First-principles data

Crystal	Space group	System	Method	Relaxation volume of one O interstitial [Å³]	net cell magnetic moment change ΔM for one added O atom [μ_B]
Ra3SiO5	I4/mcm	native O interstitial	DFT-r2SCAN	21.1	2